Within r2SCAN, L12 CrNi3 is found to have an energy of formation of 0.0 eV/atom.
Within PBE, NaBiSe2 in Fd-3m, No. 227 is found to have an energy of formation of -0.7 eV/atom.
Within r2SCAN, Li3Mg4Hf9Cd2 in R3, No. 146 is found to have an energy of formation of 0.2 eV/atom.
Ra2PbTiO6 in Fm-3m, No. 225 was studied in r2SCANh, where its energy of formation equals -2.6 eV/atom.
Within r2SCAN, Li2AgAlP2 in P-4m2, No. 115 is found to have an energy of formation of -0.6 eV/atom.
Within r2SCAN, Sr2Cu6P5 in I4/mmm, No. 139 is found to have an energy of formation of -0.5 eV/atom.
SbF3 (Swarts reagent) in I-43m, No. 217 was studied in r2SCAN+D4, where its energy of formation equals -2.5 eV/atom. When SbF3 (orthorhombic, Ama2) is measured, the formation enthalpy is -915.5 kJ/mol, or -2.372 eV/atom (298 K).
SrI2 in P63/m was studied in r2SCAN+rVV10, where its energy of formation equals -1.9 eV/atom. In experiments on SrI2 (orthorhombic, Pbca), the formation enthalpy is -568 kJ/mol.
Within r2SCAN, LaRuAuP2 in P4/nmm, No. 129 is found to have an energy of formation of -0.9 eV/atom.
CaIn2AsP in P-3m1, No. 164 was studied in PBE, where its energy of formation equals -0.6 eV/atom.
Within r2SCAN, K2Mo3O10 in C2/c is found to have an energy of formation of -2.2 eV/atom.
Within r2SCAN+rVV10, HoO(OH) (holmium oxide hydroxide) in P63mc, No. 186 is found to have an energy of formation of -2.8 eV/atom.
RbAl2F6 in R-3m, No. 166 was studied in r2SCAN, where its energy of formation equals -3.4 eV/atom.
NaHSO4·H2O in Cc, No. 9 was studied in r2SCAN, where its energy of formation equals -1.4 eV/atom. When it is measured, the formation enthalpy is -1421.7 kJ/mol for NaHSO4(H2O) (298.15 K).
Within r2SCAN+rVV10, Zr3Cd in P4/mmm, No. 123 is found to have an energy of formation of -0.1 eV/atom.
Within PBE, ThUN2 in R-3m, No. 166 is found to have an energy of formation of -1.4 eV/atom.
TmPt2Sn in P63/mmc, No. 194 was studied in PBE, where its energy of formation equals -1.0 eV/atom.
Within r2SCAN, CsKAu2S4 in P4/mbm, No. 127 is found to have an energy of formation of -0.7 eV/atom.
NiAlS2 in Cmmm, No. 65 was studied in r2SCAN, where its energy of formation equals -0.8 eV/atom.
Yb2NiCu in Amm2, No. 38 was studied in r2SCAN, where its energy of formation equals -0.2 eV/atom.
Within r2SCAN+rVV10, LuAl3Se6 in P-31m, No. 162 is found to have an energy of formation of -1.2 eV/atom.
VNi3Al2 in P-3m1 was studied in PBE, where its energy of formation equals -0.5 eV/atom.
Sc2FeGa in Fm-3m, No. 225 was studied in r2SCAN, where its energy of formation equals -0.3 eV/atom.
Li3NiCu5Ge3 in P3m1, No. 156 was studied in r2SCAN, where its energy of formation equals -0.2 eV/atom.
RaBa2ScS4F in I4/mcm was studied in r2SCAN, where its energy of formation equals -2.6 eV/atom.
Within r2SCAN, YPt2B in P6222 is found to have an energy of formation of -1.1 eV/atom.
Na5Li3Ti2S8 in C2/c, No. 15 was studied in r2SCANh, where its energy of formation equals -1.5 eV/atom.
Within r2SCAN, BaFeSi in P21/m, No. 11 is found to have an energy of formation of -0.2 eV/atom.
Sr9FeO10 in Pmmm was studied in r2SCAN+U, where its energy of formation equals -2.9 eV/atom.
RbCoF4 in P4/mbm, No. 127 was studied in r2SCAN, where its energy of formation equals -2.5 eV/atom.
NaAuSe2 in C2/m was studied in HSE06, where its energy of formation equals -0.5 eV/atom.
TiCo4Be2Si in I4/mmm, No. 139 was studied in r2SCAN, where its energy of formation equals -0.4 eV/atom.